Calculated properties

formula & system & method & remark & result \\
\hline
bare Ir(111) & Al atom (in C2H6Al; bonded to 2 C, and to 3 Ir of the surface) of the adsorbed product of the step AlHMe2 → AlMe2* + H*, coverage 0.98 per nm² & r2SCAN ΔSCF on r2SCAN+rVV10 geometries & its lab check passed, but had no case like this; its calibration, in a metal, may not carry over; the product may have lower forms & Al 2p3/2 binding energy (referenced to the Fermi level, calibrated to one measured line) 72.57 eV \\
hydroxylated rutile SnO2(110), with 4.7 terminal OH and 4.7 bridging OH per nm² & Al atom (in C2H6Al; bonded to 2 C, and to 2 O of the surface) of the adsorbed product of the step O-H* + AlMe3 → O-AlMe2* + CH4, coverage 0.78 per nm² & HSE06 ΔSCF on r2SCAN+rVV10 geometries & its lab check passed, but had no case like this; its calibration, in a metal, may not carry over; the product may have lower forms & E$_{B}$(Al 2p3/2) (adsorbate-free surface E$_{vac}$ = 0, calibrated to one experimental line) 78.19 eV \\
clean α-Al$_{2}$O$_{3}$(0001) & surface Al atom (bonded to 3 O, and to Co of the adsorbate; 0.4 Å above the adsorbate-free surface's top heavy atom) beside the adsorbed product of the step CCTBA → CO* + C11H10Co2O5* (CCTBA dissociates at its Co-C bond), coverage 0.73 per nm² & PBEsol ΔSCF on r2SCAN+rVV10 geometries & its lab check passed, but had no case like this; its calibration, in a metal, may not carry over; the product may have lower forms & E$_{B}$(Al 2p3/2) (adsorbate-free surface E$_{vac}$ = 0, calibrated to one experimental line) 78.10 eV \\
clean Al(111) & surface Al atom (bonded to 9 Al, and to C of the adsorbate; 0.1 Å above the adsorbate-free surface's top heavy atom) beside the adsorbed product of the step W(CO)6 → W(CO)5* + CO*, coverage 0.91 per nm² & r2SCAN ΔSCF on r2SCAN+rVV10 geometries & its lab check passed, but had no case like this; the product may have lower forms & Al 2p3/2 binding energy (referenced to the Fermi level, calibrated to one measured line) 72.93 eV; Al 2p3/2 relative binding energy (substrate line set to zero) 0.28 eV; Al 2p3/2 core-level shift excluding final-state screening, relative to the same line of the substrate 0.19 eV; final-state contribution to the Al 2p3/2 core-level shift relative to the substrate peak 0.09 eV \\
buckled-dimer Si$_{0.5}$Ge$_{0.5}$(100)p(2×2) surface without adsorbates & Al atom (in C4H10AlO; bonded to O and C, and to Ge of the surface) of reacted AlMe2(OiPr) (split into C4H10AlO (on Ge and Si) and CH3 (on Si)), coverage 0.82 per nm² & r2SCAN ΔSCF on r2SCAN+rVV10 geometries & its lab check passed, but had no case like this; one random arrangement of the alloy; its calibration, in a metal, may not carry over; other products may be lower & E$_{B}$(Al 2p3/2) (adsorbate-free surface E$_{vac}$ = 0, calibrated to one experimental line) 79.12 eV \\
bare, unpassivated (10$\bar{1}$0) AlN & surface Al atom (bonded to 3 N, and to N of the adsorbate; level with the adsorbate-free surface's top heavy atom) beside intact adsorbed SiH3(NiPr2), coverage 1.08 per nm² & HSE06 ΔSCF on r2SCAN+rVV10 geometries & its lab check passed, but had no case like this; its calibration, in a metal, may not carry over; at best metastable, as a reacted form is lower & E$_{B}$(Al 2p3/2) (adsorbate-free surface E$_{vac}$ = 0, calibrated to one experimental line) 78.00 eV \\
Si(100)-(2×1) slab with one OH at the same end of every dimer in a row and one H at the opposite end & Al atom (bonded to C and 2 Cl, and to O of the surface) of intact adsorbed AlMeCl2, coverage 0.85 per nm² & PBEsol ΔSCF on r2SCAN+rVV10 geometries & its lab check passed, but had no case like this; the surface is metastable, as it has a lower form; its calibration, in a metal, may not carry over & E$_{B}$(Al 2p3/2) (adsorbate-free surface E$_{vac}$ = 0, calibrated to one experimental line) 78.66 eV \\
α-cristobalite SiO$_{2}$(101) surface with 4.9 single silanol groups per nm² & Al atom (bonded to 3 I, and to O of the surface) of intact adsorbed AlI3, coverage 0.61 per nm² & PBEsol ΔSCF on r2SCAN+rVV10 geometries & its lab check passed, but had no case like this; its calibration, in a metal, may not carry over & E$_{B}$(Al 2p3/2) (adsorbate-free surface E$_{vac}$ = 0, calibrated to one experimental line) 80.67 eV \\
a-Ta$_{2}$O$_{5}$ (4.7 OH/nm²) & Al atom (in C3H7AlO; bonded to O, and to 3 O of the surface) of the adsorbed product of the step O-H* + O-AlMe(OiPr)* → (O)2Al(OiPr)* + CH4 (earlier: AlMe2(OiPr) monomer binds at O-H and loses Me as CH4), coverage 0.79 per nm² & r2SCAN ΔSCF on r2SCAN+rVV10 geometries & its lab check passed, but had no case like this; one small patch, and a learned potential made the glass; the surface is metastable, as it has a lower form; its calibration, in a metal, may not carry over; the product may have lower forms & E$_{B}$(Al 2p3/2) (adsorbate-free surface E$_{vac}$ = 0, calibrated to one experimental line) 79.39 eV \\
OH-terminated m-ZrO$_{2}$($\bar{1}$11) (4.5 bridging OH nm⁻²) & Al atom (bonded to 3 Cl, and to 2 O of the surface) of intact adsorbed AlCl3, coverage 0.75 per nm² & HSE06 ΔSCF on r2SCAN+rVV10 geometries & its lab check passed, but had no case like this; its calibration, in a metal, may not carry over; a bond of the surface opens & E$_{B}$(Al 2p3/2) (adsorbate-free surface E$_{vac}$ = 0, calibrated to one experimental line) 79.27 eV \\
bare Ge(100) p(2×2) surface with tilted dimers & Al atom (in CH3Al; bonded to C, and to 3 Ge of the surface) of the adsorbed product of the step AlMe2* → AlMe* + Me* (earlier: AlMe3 monomer dissociates at its bond to Me), coverage 0.78 per nm² & PBEsol ΔSCF on r2SCAN+rVV10 geometries & its lab check passed, but had no case like this; its calibration, in a metal, may not carry over; the product may have lower forms & E$_{B}$(Al 2p3/2) (adsorbate-free surface E$_{vac}$ = 0, calibrated to one experimental line) 77.76 eV \\